Simulation summary

β-ZrF4(100) with one added ZrF4 unit, added Zr atom (originally bonded to 6 F) carrying 1 Cl (the surface has 1 F fewer), 1.54 nm² cell; r²SCAN+rVV10; Bader charge of the Zr atom 2.77 e; outward displacement of the Zr atom 0.00 Å; length of the Zr atom's shortest bond to the surface 2.09 Å; number of the Zr atom's remaining bonds to the surface 4